Simulation summary

crystal & symmetry & functional & result \\
\hline
Be4TeO7 & F-43m & r2SCAN & modulus of rigidity (G) 122 GPa; Young's modulus of elasticity 305 GPa \\
Ti4Fe6CoAl & P-3m1, #164 & r2SCAN & heat of formation -0.26 eV atom⁻¹ \\
Ac5Mg2AlSi2N10 & P2_1/m, #11 & r2SCAN+rVV10 & K_0 141 GPa \\
Cu2Sc2O5 & Pna21 & PBEsol & maximum magnetic moment on an individual atom 0.57 μ_B; saturation magnetization 0.00 T; E(lowest non-FM order) − E(FM) -5 meV per magnetic atom \\